Simulation summary

Task: estimate the HSE06 result for a vacancy of O in wurtzite BeO [P63mc] (net spin 0 μB at charge -2 and 1 μB at charge -3) (remark: a lower electronic state was found; one charge is never the lowest (negative U); such values missed their lab check).
Answer: energy released on relaxing charge state -2 from the equilibrium geometry of charge state -3 to its own 2.22 eV and energy released on relaxing charge state -3 from the equilibrium geometry of charge state -2 to its own 1.38 eV